compound & system & theory & remark & infrared intensity gained (per cell, as that of one line of the same height) [km/mol] \\
\hline
α-cristobalite SiO$_{2}$(101) surface with 4.9 single silanol groups per nm² & gain peak (mostly the symmetric C-H stretch of CH2 bonded to two C) in the infrared difference spectrum (after less before, reacting groups only, field normal to the surface, 20 cm-1 line width) of the step O-H* + SiMe3(NC4H8) → O-SiMe2(NC4H8)* + CH4, computational cell 1.6 nm² in area & r2SCAN+rVV10 & not checked against measurements; the product may have lower forms & 6.4 \\